## aqueous conversion of [AlF5(H2O)]²⁻ (octahedral, singlet) to [AlF5]²⁻ (trigonal bipyramidal, singlet), balanced by liquid water
PBE0-D3(BJ)/SMD//B3LYP-D4 with no outer waters results
remark: not checked against measurements
change in standard Gibbs free energy at 25 °C: -23.1 kJ mol⁻¹

## monoclinic HfO2, space group P21/c, doped with ytterbium (6.25% of cation sites) and containing 1.56% compensating oxygen vacancies, stress-free, one quasi-random Hf30Yb2O63 cell
r²SCAN results
remark: not checked against measurements
energy relative to the polar orthorhombic Pca2_1 phase: -54.0 meV per formula unit

## perovskite SrSnO3, (001) film at -3% biaxial strain, space group I4/mcm, pseudocubic axes a ≤ b, single domain at 0 K and fixed strain
GGA-PBEsol results
remark: not checked against measurements; its symmetry isn't settled
relative permittivity normal to the film between −1 and +1 MV/cm: 17.9
induced polarization along the film normal at E = 1 MV/cm: 1.50 μC/cm2
electrostatic energy density stored at 1 MV/cm along the film normal: 0.75 J/cm³

## abstraction reaction MoBr4 + H → MoBr3 + HBr in the gas phase
PW6B95-D3(BJ)//ωB97X-D3(BJ) results
remark: the same calculation in ωB97M-V missed its lab check on transition metals' reaction enthalpies
enthalpy of reaction at 298 K: -76.0 kJ mol⁻¹

## wet-chemical oxidation of the Ge-H bond in a Ge(SiH3)2(OH)-H cluster representing SiGe by aqueous HO2⁻, 3 further explicit waters, etchant at 1 mol/L, multistep oxidation
PBE0-D3(BJ)/SMD//B3LYP-D4 results
remark: this method missed its lab check; ωB97M-V's barriers for Ge and SiGe are far above those from measured etch rates
largest free energy barrier at 25 °C measured from the reactants or any preceding minimum: 106.7 kJ mol⁻¹
log₁₀(k_TST/s⁻¹) per bond (25 °C, [etchant] = 1 M): -5.9

## rutile germanium dioxide, yttrium-on-germanium substitution, charge -1, no free-carrier scattering, 1e20 defects/cm³, averaged over directions
HSE06 (partly with r2SCAN force constants) + T-matrix and Boltzmann transport results
remark: the same calculation in r2SCAN missed its lab check on dopants that give free carriers
κL (300 K, defect mass perturbation only): 51.8 W/m-K

## monoclinic hafnium oxide (P2_1/c, monoclinic), interstitial carbon atom, in its lowest form at each charge
HSE results
remark: not checked against measurements
ΔV_rel (q = +1, EF = EV): 3.5 Å3
relaxation volume for q = +1, EF at the CBM: 3.6 Å3

## 4H-SiC(0001) slab with one H atom bonded to each top-layer Si atom, Xe atom (no bond to the surface) of reacted XeF2 (split into Xe (with no bond to the surface), HF (with H from the slab, with no bond to the surface) and F (on Si)), coverage 1.02 per nm²
r2SCAN+rVV10 results
remark: other products may be lower
Δz above the uppermost heavy atom of the adsorbate-free surface: 4.5 Å

## wz-Al0.67Sc0.33N:Ca,Si with 8.33% Ca and 8.33% Si as percentages of all cation sites, stress-free, one quasi-random Al24Sc16Si4Ca4N48 cell
GGA-PBEsol results
static relative permittivity εr normal to c at constant strain: 10.66
εzz (static, z ∥ c) at constant strain: 15.06

## gaseous GaBr2I, name: dibromoiodogallium
ωB97M-V//ωB97X-D3(BJ) results
remark: not checked against measurements
adiabatic ionization energy: 9.80 eV
electron affinity E(optimized neutral) − E(optimized anion): 2.09 eV

## alpha-cristobalite SiO2 (101) surface bearing 4.9 F per square nanometre, etch step (*O)3SiF + F(g) → (*O)2SiF2 + *O• (F• breaking the Si-O back bond, from the Si side), 1.63 nm² cell
r2SCAN+rVV10 results
remark: this method missed its lab check on barriers; a barrierless path may exist; semilocal DFT tends to lower or remove radicals' barriers
energy barrier from the adsorbed state: 0.06 eV
TS energy relative to separated reactants: -0.33 eV
reverse barrier: 0.69 eV
effective barrier, defined as the largest rise from any state to a later state: 0.06 eV

## amorphous SiOCN with 11% H (modelled as Si40O40N18C10H14), reaction Si-O + H2O → Si-OH + H-O of one molecule with one Si-O bond, at one 1.67 Å bond picked for a low product, with the attacked Si bonded to 3 O and 1 C, and the leaving O to 2 Si at an angle of 172° to the bond
r2SCAN+rVV10 results
remark: barely checked against measurements; the glass is a bond-switching model; probably about 0.2 eV too low, to judge by coupled cluster on molecules
ΔE‡ (relative to the separated gas molecule and glass): 0.99 eV
E_act with respect to the molecule's most favorable state next to the bond: 1.60 eV